Calculated properties

| compound | case | theory | remark | result |
|---|---|---|---|---|
| pristine (010) facet of β-phase Ga2O3 | etch step *OH + *OH → *O + H2O(g) (H2O forming from OH and a neighbouring OH; once the site has reacted with 2 HCl), A_cell = 1.37 nm² | rev-vdW-DF2//r2SCAN+rVV10 | not checked against measurements; includes a rearrangement after desorption; the surface is metastable, as it has a lower form | desorption energy of the gas-phase product 1.29 eV |
| NH2/NH-terminated β-Si3N4(0001) (6.0 NH2/nm², 6.0 NH/nm²) | etch step (*N)2(*NH)Si(OH) + H2O(g) + NH3(g) → (*N)2Si(OH)2···*NH2 + NH3(g) (H2O adding across the Si-N back bond (to *NH), with NH3 as the proton's relay), A_cell = 1.50 nm² | r2SCAN+rVV10 | not checked against measurements; a better way to the gas may need less | desorption energy of the gas-phase product 0.46 eV |
| NH2-terminated α-cristobalite SiO2(101) at 4.9 NH2 nm⁻² | etch step (*O)SiF3 + H2O(g) → *OH + SiF3(OH)(g) (H2O breaking the last Si-O back bond; once the site has reacted with 2 HF), A_cell = 1.63 nm² | HSE06-D3(BJ)//r2SCAN+rVV10 with a CCSD(T) cluster correction | not checked against measurements; a better way to the gas may need less; the surface is metastable, as it has a lower form | desorption energy of the gas-phase product 0.81 eV |
| Si(100)-(2×1), with one H on each dimer atom | reaction Si-H* + NiCp2 → Si-Ni(C5H5)* + CpH (ligand exchange on a hydrogen-ended surface), 1.18 nm² cell | RPBE//r2SCAN+rVV10 | not checked against measurements; includes a rearrangement after desorption | product desorption energy -0.83 eV |